Simulation summary

PBEsol run on Cd3Ag5 (Pm, no. 6) finished: Cd-site bond length averaged over the 12 nearest neighbours = 2.953 Å